Calculated properties

Task: estimate the r2SCAN on HSE06 geometries result for Te on P's site next to a vacancy of Ga in zinc-blende GaP (F-43m) (charge -1, spin 1/2, about Cs symmetry, nucleus: P with 3 Ga at 2.35 Å, with the most spin) (remark: the isotropic part lacks core polarization).
Answer: isotropic ³¹P hyperfine coupling constant 448 MHz and dipolar ³¹P hyperfine coupling T (A∥ = A_iso + 2T) 197 MHz